First-principles data

Q: What does MACE-MPA-0 (machine-learned potential) give for the (101) surface of Ta5RhPt4 (P4/mmm) (11.1 Å film)?
A: The surface energy is 2.51 J/m².

Q: What does HSE give for Ti5C3Si2 (C2/m)?
A: The mean density of states in a window of roughly ±0.4 eV centred on EF is 0.274 states/eV per atom.

Q: What does r²SCAN give for a neutral vacant Ti site (site 2 of 2) in Ti2LaNaO6 (R3) (40-atom cell)?
A: The average outward displacement of the defect's nearest neighbors is 0.032 Å and the largest host-atom relaxation distance is 0.280 Å.

Task: estimate the r²SCAN result for the Ir4Ru5 (100) surface (I4/mmm) (12.1 Å film).
Answer: ⟨dNN⟩ 2.598 Å, geometric slab thickness excluding atomic radii 10.55 Å and shortest interatomic distance 2.534 Å

Q: What does GGA-PBEsol give for a Hf dopant on a Ca site (site 2 of 3) in Ag3MgCa2 (P-3m1) (1 in 12)?
A: The ΔE_sub is 0.74 eV.

Q: What does GGA-PBEsol give for a neutral vacant Al site in gamma′-AlNi3 (Pm-3m) (32-atom cell)?
A: The mean density of states in a window of roughly ±0.4 eV centred on EF is 1.092 states/eV per atom, the spin polarisation in the vicinity of the Fermi level is -28.47 %, the cell spin magnetic moment is 7.23 Bohr magnetons and the maximum spin magnetic moment on a single atom is 0.366 Bohr magnetons.

Q: What does GGA-PBEsol give for PtWHf2 (Cmmm)?
A: The Debye temperature from elastic constants is 259.5 K.

Task: estimate the HSEsol result for the AcHO2 (100) surface (P2_1/m) (13.0 Å film).
Answer: computed Eg (direct) 4.509 eV

Task: estimate the HISS+SOC result for a neutral Y vacancy in LaYAuSi3 (Fmmm) (24-atom cell).
Answer: mean density of states in a window of roughly ±0.4 eV centred on EF 0.299 states/eV per atom

Q: What does mBEEF give for a nanosheet of PtLi2Br6 (P-31m) (3 layers)?
A: The conduction band minimum below the vacuum level is 5.28 eV.

Task: estimate the rVV10 result for PtHf4S10 (C2/m).
Answer: computed Eg (direct) 1.180 eV

Task: estimate the HSE result for a Pt dopant on a vanadium site in paramontroseite VO2 (Pnma) (1 in 8).
Answer: mean density of states in a window of roughly ±0.4 eV centred on EF 0.003 states/eV per atom, cell spin magnetic moment 7 Bohr magnetons and maximum spin magnetic moment on a single atom 0.902 Bohr magnetons

Q: What does vdW-DF give for the FeLuNO (110) surface (P4/mmm) (9.2 Å film)?
A: The work function is 2.92 eV.

Q: What does PET-OMat-S (machine-learned potential) give for IrCoSb2O8 (P-1)?
A: The G_VRH is 70.75 GPa, the VRH Young's modulus is 169.2 GPa, the highest Γ-point phonon frequency of the simulation cell is 762.9 cm⁻¹, the polycrystalline Poisson's ratio ν (Hill average) is 0.196, the polycrystalline longitudinal sound velocity is 5.056 km s⁻¹ and the aggregate shear-wave velocity VS is 3.109 km s⁻¹.

Q: What does HSE give for the AlCd2AgS4 (100) surface (I-42m) (5.7 Å film)?
A: The ionization potential is 6.81 eV.

Q: What does HSE06+D3(BJ) give for a sheet of NbGeTe4 (Cmc21) (2 layers)?
A: The computed bandgap energy is 0.00 eV.

Q: What does HSE give for a Mn dopant on a Ge site in α-quartz GeO2 (1 in 9)?
A: The a-axis lattice constant is 5.079 Å, the lattice parameter c is 5.710 Å, the mean dopant-site bond length (CN = 4) is 1.753 Å and the change in average atomic volume is 0.782 %.

Task: estimate the r2SCAN+SOC result for a neutral vacant Mo site in AlMo2 (P-3m1) (27-atom cell).
Answer: mean density of states in a window of roughly ±0.4 eV centred on EF 0.497 states/eV per atom

Task: estimate the PBEsol+DMFT result for Pd6PtV (P4/mmm).
Answer: largest local d moment surviving at long times in the paramagnet 0.853 Bohr magnetons, largest instantaneous d-shell magnetic moment 2.097 Bohr magnetons and quasiparticle mass enhancement 1.373

Q: What does GGA-PBEsol give for Cu6Co3Ti2Zr (Fmmm)?
A: The polycrystalline longitudinal sound velocity is 5.617 km s⁻¹, the aggregate shear-wave velocity VS is 2.753 km s⁻¹ and the Debye temperature from elastic constants is 399.2 K.

Task: estimate the HSE result for a neutral N interstitial in Zr3TiN4 (Cmmm) (32-atom cell).
Answer: mean density of states in a window of roughly ±0.4 eV centred on EF 0.279 states/eV per atom

Q: What does GGA-PBEsol give for the (010) surface of CaMg5Cu2 (Immm) (4.1 Å film) (remark: doubtful)?
A: The mean density of states in a window of roughly ±0.2 eV centred on EF is 0.766 states/eV per atom.

Q: What does GGA-PBEsol give for an Ag dopant on a Ti site in orthorhombic TiLaO3 (Pnma) (1 in 8)?
A: The ΔE_sub is 4.73 eV.

Task: estimate the r²SCAN result for NbPt2 (I4/mmm).
Answer: formation energy per atom -0.75 eV/atom

Q: What does HSE give for Ga11AlIn4As12Sb4 (P3m1)?
A: The computed max. energy gap near EF is 0.226 eV and the computed energy gap between occupied and unoccupied states is 0.226 eV.

Task: estimate the r²SCAN result for a Ca dopant on an Ag site in Cr2Ag2O7 (C2/m) (1 in 6).
Answer: cell spin magnetic moment 1 Bohr magnetons and maximum spin magnetic moment on a single atom 0.253 Bohr magnetons

Task: estimate the WC result for Bi3Sr2Ba2LiO12 (Fmmm).
Answer: computed bandgap energy 0.69 eV

Q: What does WC give for a neutral vacant Rh site in RhCaGe2 (C2/m) (32-atom cell, from the pure elements) (remark: doubtful: it includes the strain energy of another functional's geometry)?
A: The formation energy is 1.96 eV.

Task: estimate the HSE result for the Ba4SbBr5 (010) surface (C2/m) (9.8 Å film).
Answer: conduction band minimum below the vacuum level 2.38 eV

Task: estimate the HSE result for a slab cut parallel to the (001) plane of Pt4YGe (about 14 Å thick (on the ordered crystal's own axes)).
Answer: mean density of states in a window of roughly ±0.2 eV centred on EF 0.280 states/eV per atom

Task: estimate the HISS result for the Ag2S3 (010) surface (Fdd2) (12.3 Å film).
Answer: conduction band minimum below the vacuum level 3.46 eV

Task: estimate the HSE result for a Bi dopant on a Sc site in ScYO2 (R-3m) (1 in 7) (remark: doubtful: the moment doesn't fit the electron count, so bands are partly filled on this k-mesh).
Answer: cell spin magnetic moment 1 Bohr magnetons and maximum spin magnetic moment on a single atom 0.083 Bohr magnetons